DFT results

With DFT-PBEsol, we obtain for Al2 Bi3 Lu3 N1 (space group #42) (remark: doubtful: a label or description may not fit the structure that was computed) a d<sub>avg</sub> (Bi site to first-shell neighbours) of 3.157 Å.
Calculations on Cu3AgSn5 (space group I-4m2) with PET-OMAD-S (machine-learned potential) yield a cell volume per atom of 21 Å^3/atom.
Calculations on Pb2Sn6Se7S (space group Cm) (+1% biaxial strain in the (010) plane) with rev-vdW-DF2 yield an electron effective mass m* of 0.22 mₑ.
With BLYP, we obtain for Cu5 Ru1 (space group #123) a calculated bandgap of 0.0 eV.
Calculations on B4 Co1 Fe2 Ni1 (space group #8) with DFT (r2SCAN) (remark: doubtful) yield a cell volume per atom of 8 Å^3/atom.
With DFT-PBEsol, we obtain for YPdMn (space group Pmma) (remark: not the ground state; doubtful) a cell volume per atom of 18 Å^3/atom.
With MACE-MPA-0 (machine-learned potential), we obtain for Cd3 S2 Te2 Zn1 (space group #6) a heat of formation of -0.5 eV per atom.
With DFT-PBEsol, we obtain for Cd6S2Se3Te (space group Pm) (+1.6% uniaxial strain along [001]) (remark: doubtful: the gap is so narrow that the bands may be inverted) an electron effective mass m* of 0.06 mₑ.
With rVV10, we obtain for C<sub>14</sub>H<sub>24</sub>Sn<sub>2</sub> (space group #12) a cell volume per atom of 10 Å^3/atom.
Calculations on La4 Pd1 Pt1 Zn2 (space group #25) with DFT (r2SCAN) yield a heat of formation of -0.7 eV per atom.
With DFT-PBEsol, we obtain for Co2Pt (space group P-3m1) (+2% biaxial strain in the (0001) plane) an avg. in-plane stress (+ = tension) of 9.118 GPa.
Calculations on S2 Sc3 Te1 (space group #164) (pressure: 3 GPa) with optPBE-vdW yield a DOS near E<sub>F</sub> (about ±0.4 eV) of 0.591 states/eV per atom.